First-principles data

Compound & Symmetry & Theory & Result \\
\hline
Mg2GeS4 & I-42m & DFT-r2SCAN & average partial charge on magnesium by Bader partitioning 1.68 e; average partial charge on germanium by Bader partitioning 1.46 e; average partial charge on sulfur by Bader partitioning -1.21 e \\
monoclinic Zn-Ga-Al compound Zn5Ga4Al2 & C2/m & DFT-r2SCAN & average partial charge on zinc by Bader partitioning -0.13 e; average partial charge on gallium by Bader partitioning -0.18 e; average partial charge on aluminum by Bader partitioning 0.68 e \\
orthorhombic La-Pd-Ga compound La2Pd3Ga5 & Ibam & DFT-r2SCAN & average partial charge on lanthanum by Bader partitioning 1.54 e; average partial charge on palladium by Bader partitioning -0.93 e; average partial charge on gallium by Bader partitioning -0.06 e \\
orthorhombic titanium rhodium silicide TiRhSi2 & Pnma & DFT-r2SCAN & average partial charge on titanium by Bader partitioning 1.40 e; average partial charge on rhodium by Bader partitioning -1.34 e; average partial charge on silicon by Bader partitioning -0.03 e \\
orthorhombic Ga2SnGeS6 & Fdd2 & r2SCAN+rVV10 & average partial charge on gallium by Bader partitioning 1.30 e; average partial charge on tin by Bader partitioning 1.14 e; average partial charge on germanium by Bader partitioning 1.38 e; average partial charge on sulfur by Bader partitioning -0.85 e \\
monoclinic silver mercury rhodium fluoride AgHg2RhF8 & P2/m & r2SCAN+rVV10 & average partial charge on silver by Bader partitioning 0.82 e; average partial charge on mercury by Bader partitioning 1.34 e; average partial charge on rhodium by Bader partitioning 1.69 e; average partial charge on fluorine by Bader partitioning -0.65 e \\
Sc3HfNi4 & I4/mmm & DFT-r2SCAN & average partial charge on scandium by Bader partitioning 1.50 e; average partial charge on hafnium by Bader partitioning 1.38 e; average partial charge on nickel by Bader partitioning -1.47 e \\
YHfAl4 & F-43m & DFT-r2SCAN & average partial charge on yttrium by Bader partitioning 1.39 e; average partial charge on hafnium by Bader partitioning 0.85 e; average partial charge on aluminum by Bader partitioning -0.56 e \\
tetragonal Sc-Ir-Ga compound Sc2IrGa5 & I4/mmm & DFT-r2SCAN & average partial charge on scandium by Bader partitioning 1.47 e; average partial charge on iridium by Bader partitioning -1.44 e; average partial charge on gallium by Bader partitioning -0.30 e \\
orthorhombic scandium nickel silicide Sc2Ni2Si & Immm & DFT-r2SCAN & average partial charge on scandium by Bader partitioning 1.53 e; average partial charge on nickel by Bader partitioning -1.15 e; average partial charge on silicon by Bader partitioning -0.77 e \\
tetragonal strontium gallium antimonide Sr4GaSb4 & P42/nmc & r2SCAN+rVV10 & average partial charge on strontium by Bader partitioning 1.41 e; average partial charge on gallium by Bader partitioning 0.07 e; average partial charge on antimony by Bader partitioning -1.43 e \\
Mn2Rh3Pt4 & C2/m & DFT-r2SCAN & average partial charge on manganese by Bader partitioning 1.03 e; average partial charge on rhodium by Bader partitioning -0.05 e; average partial charge on platinum by Bader partitioning -0.48 e \\
monoclinic C14H10CdO6 & P2/c & r2SCAN+rVV10 & average partial charge on cadmium by Bader partitioning 1.42 e; average partial charge on hydrogen by Bader partitioning 0.19 e; average partial charge on carbon by Bader partitioning 0.29 e; average partial charge on oxygen by Bader partitioning -1.25 e \\
tetragonal Sr2Au4GeSb3 & P-4m2 & r2SCAN+rVV10 & average partial charge on strontium by Bader partitioning 1.46 e; average partial charge on gold by Bader partitioning -0.78 e; average partial charge on germanium by Bader partitioning 0.07 e; average partial charge on antimony by Bader partitioning 0.04 e \\
trigonal copper tantalum sulfide CuTa2S4 & P3m1 & r2SCAN+rVV10 & average partial charge on copper by Bader partitioning 0.53 e; average partial charge on tantalum by Bader partitioning 1.72 e; average partial charge on sulfur by Bader partitioning -1.00 e \\
orthorhombic K2SiP2 & Ibam & r2SCAN+rVV10 & average partial charge on potassium by Bader partitioning 0.78 e; average partial charge on silicon by Bader partitioning 1.98 e; average partial charge on phosphorus by Bader partitioning -1.77 e \\